HSE06 on r2SCAN+rVV10 geometries run on antipolar orthorhombic (Pbca) Hf0.5Zr0.5O2 with Se on 6.25% of the anion sites, stress-free, one quasi-random Hf16Zr16O60Se4 cell (remark: not checked against measurements; the antipolar phase is strongly distorted) finished: top of the occupied states relative to that of the polar Pca2_1 phase, anion-aligned = 0.33 eV, CBM relative to the polar Pca21 phase's CBM, anion-aligned = -0.01 eV
HSE06 on r2SCAN+rVV10 geometries run on magnesium and tantalum co-doped tetragonal-phase HfO2 (P42/nmc), at 6.25% and 12.5% of cation sites, respectively, stress-free, one quasi-random Hf26Ta4Mg2O64 cell (remark: not checked against measurements; the tetragonal cell is distorted, and is tetragonal only on average) finished: top of the occupied states relative to that of the polar Pca2_1 phase, anion-aligned = -0.25 eV, CBM relative to the polar Pca21 phase's CBM, anion-aligned = -0.15 eV
HSE06 on r2SCAN+rVV10 geometries run on antipolar orthorhombic (Pbca) Hf0.5Zr0.5O2 co-doped with 3.12 cat.% La and 3.12 cat.% P, stress-free, one quasi-random Hf15Zr15LaPO64 cell (remark: not checked against measurements) finished: top of the occupied states relative to that of the polar Pca2_1 phase, anion-aligned = 0.07 eV, CBM relative to the polar Pca21 phase's CBM, anion-aligned = -0.05 eV
HSE06 on r2SCAN+rVV10 geometries run on lanthanum and vanadium co-doped tetragonal-phase HfO2 (P42/nmc), at 9.38% and 9.38% of cation sites, respectively, stress-free, one quasi-random Hf26La3V3O64 cell (remark: not checked against measurements; the polar phase is strongly distorted; the tetragonal cell is distorted, and is tetragonal only on average) finished: top of the occupied states relative to that of the polar Pca2_1 phase, anion-aligned = 0.04 eV, CBM relative to the polar Pca21 phase's CBM, anion-aligned = 0.24 eV
HSE06 on r2SCAN+rVV10 geometries run on HfO2 + 6.25 at.% Ag (cation basis), orthorhombic Pbca, antipolar, with 4.69% of O sites empty to balance the dopant charge, stress-free, one quasi-random Hf30Ag2O61 cell (remark: not checked against measurements) finished: top of the occupied states relative to that of the polar Pca2_1 phase, anion-aligned = -0.12 eV, CBM relative to the polar Pca21 phase's CBM, anion-aligned = -0.04 eV
HSE06 on r2SCAN+rVV10 geometries run on nonpolar orthorhombic Pbcn HfO2 co-doped with 3.12% Y on the cation sublattice and 1.56% H on the anion sublattice, stress-free, one quasi-random Hf31YO63H cell (remark: not checked against measurements) finished: top of the occupied states relative to that of the polar Pca2_1 phase, anion-aligned = -0.34 eV, CBM relative to the polar Pca21 phase's CBM, anion-aligned = 0.12 eV
HSE06 on r2SCAN+rVV10 geometries run on antipolar orthorhombic (Pbca) Hf0.5Zr0.5O2 co-doped with 6.25 cat.% Ge and 6.25 cat.% Ti, stress-free, one quasi-random Hf14Zr14Ge2Ti2O64 cell (remark: not checked against measurements) finished: top of the occupied states relative to that of the polar Pca2_1 phase, anion-aligned = 0.12 eV, CBM relative to the polar Pca21 phase's CBM, anion-aligned = -0.10 eV